With LDA, we obtain for Zn2MgTe3(100) (I-4m2) (6.5 Å thick film) (remark: doubtful: it includes the strain energy of another functional's geometry) a surface energy σ of 0.49 J/m².
Calculations on zircon-type ytterbium orthovanadate(110) (7.4 Å thick film) with r²SCAN (remark: doubtful: it includes the strain energy of another functional's geometry) yield a surface energy σ of 0.97 J/m².
Calculations on the (100) surface of Fr5HF4 (I4/m) (9.7 Å film) with PBEsol yield a surface energy σ of 0.17 J/m².
Calculations on Zr6GeSb2(10-10) (P-62m) (13.0 Å thick film) with PBEsol yield a surface energy σ of 1.68 J/m².
With r²SCAN, we obtain for the (110) surface of NiAu4Zn3 (P4/mmm) (6.6 Å film) a surface energy σ of 0.98 J/m².
Calculations on Ga2Rh2Sr(100) (P4/nmm) (6.5 Å thick film) with r²SCAN yield a surface energy σ of 1.23 J/m².
Calculations on the (010) facet of Ca2MnO4 (dicalcium manganate) (Pbam) (13.9 Å thick film) with HSE06 yield a surface energy σ of 1.67 J/m².
With MS-B86bl, we obtain for Ag2CaLi2P2(10-11) (R-3m) (10.9 Å thick film) (remark: doubtful: it includes the strain energy of another functional's geometry) a surface energy σ of 0.89 J/m².